Computed values

* Ba2TiSnO6 (Amm2), neutral O vacancy defect (next to 2 Sn), 30-atom simulation cell, with respect to the elemental phases: WC (remark: doubtful: it includes the strain energy of another functional's geometry) formation energy E_f 3.94 eV
* MgZnO2 (P3m1), neutral O vacancy defect (next to 4 Zn), 32-atom simulation cell, with respect to the elemental phases: DFT (r2SCAN) formation energy E_f 4.25 eV
* Cd2ZnSe2Te (Cm), neutral Se vacancy (next to 1 Cd and 3 Zn), 36-atom cell, from the pure elements: SevenNet-l3i5+D3(BJ) (machine-learned potential) formation energy E_f 2.92 eV
* Sc5Ta5Ge6 (Pm), neutral Ge vacancy (site 1 of 6), 32-atom cell, from the pure elements: PET-OMAD-S (machine-learned potential) formation energy E_f 3.39 eV
* OsRu3B8 (Amm2), neutral B-on-Ru antisite (site 2 of 2), 36-atom simulation cell, with respect to the elemental phases: PET-OMat-S (machine-learned potential) formation energy E_f 3.92 eV
* vacancy-ordered double perovskite Cs2SnCl6 (Fm-3m), neutral Sn vacancy, 36-atom cell, from the pure elements: DFT-PBE formation energy E_f 6.81 eV
* Ga2AlInO6 (R3), neutral H interstitial, 40-atom simulation cell, with respect to the elemental phases: TPSS (remark: doubtful: it includes the strain energy of another functional's geometry) formation energy E_f 2.35 eV
* SnSi7 (P-43m), neutral Si-on-Sn antisite, 32-atom cell, Si-rich: DFT-PBE formation energy E_f 0.03 eV